{"compound": "clean (11-20)-oriented AlN surface", "system": "reaction InCH3(g) → InCH3* (adsorption of a growth species), simulation box cross-sectional area: 1.07 nm2", "method": "r2SCAN+rVV10", "shortest bond from the adsorbed In to the surface's N [Å]": 2.32, "shortest bond from the adsorbed In to the surface's Al [Å]": 2.78, "shortest bond from the adsorbed C to the surface's Al [Å]": 2.11}
{"compound": "α-quartz SiO2", "space_group": "P3221, no. 154", "system": "F(O)–P(Si) pair, net charge 0 e", "method": "r2SCAN", "Bader charge on a single Si atom at 3.3 Å from the defect centre [e]": 3.22, "Bader charge on a single O atom at 3.5 Å from the defect centre [e]": -1.61, "Bader charge on a single O atom at 3.6 Å from the defect centre [e]": -1.61, "Bader charge on a single O atom at 3.8 Å from the defect centre [e]": -1.62, "Bader charge on a single O atom at 3.9 Å from the defect centre [e]": -1.61, "average net Bader charge of 2 oxygen atoms at a distance of 4.0 Å from the defect centre [e]": -1.62}
{"compound": "short-circuited Ru(0001)/Hf0.5Zr0.5O2(111)/Ru(0001) capacitor with a polar Pca2_1 film", "system": "6 cation planes thick, ordered alloy, hcp Ru strained to fit the film, abrupt single-domain model, polarization counted from cubic fluorite, with Si in place of all the outermost cations at its top interface, polarized away from the top interface, at the interface that the polarization points toward", "method": "r2SCAN+rVV10", "remark": "not checked against measurements; the film became distorted at an interface", "density of atomic contacts across the interface between film-side Hf and electrode-side Ru [per nm²]": 13.3, "length of the shortest contact between hafnium in the film and ruthenium in the electrode [angstrom]": 2.99, "mean contact distance between the film's hafnium and the electrode's ruthenium atoms [angstrom]": 3.29}
{"compound": "trigonal Al3Ni2", "space_group": "P-3m1, no. 164", "system": "O bound to the Ni vacancy, O neighboring 4 Al, incl. Ni vacancy formation, μ_O from O2(g), μ_Ni from pure Ni", "method": "PBEsol on rescaled r2SCAN geometries", "remark": "not checked against measurements", "E_sol (no ZPE) [eV]": -1.44, "ZPE-corrected solution energy (ZPE from r2SCAN) [eV]": -1.42}